Simulation summary

Task: estimate the harmonic transition-state theory on r2SCAN+rVV10//rev-vdW-DF2 result for the reaction Si2H6* → 2 SiH3* on Mo(110) precovered with 2.9 (CH3)3CN per nm² (1.75 nm² cell) (remark: the same calculation in rev-vdW-DF2 missed its lab check on clean surfaces' barriers; the path may rise further; any barrier to entering the layer is left out; only an estimate, as no saddle converged).
Answer: log10 of the reactive sticking coefficient at 300 °C, neglecting site blocking by the layer -3.8

Task: estimate the harmonic transition-state theory on RPBE//rev-vdW-DF2 result for the reaction Ru(C2H5)Cp(CO)2* → Ru(cyclo[CCHCHCHCH])(C2H5)(CO)2* + H* on Ru(0001) precovered with 5.0 O per nm² (slab area 1.59 × 10⁻¹⁴ cm² per cell) (remark: may be too fast, as any rise to the separated fragments isn't counted).
Answer: log10 of the reactive sticking coefficient at 300 °C, neglecting site blocking by the layer -15.2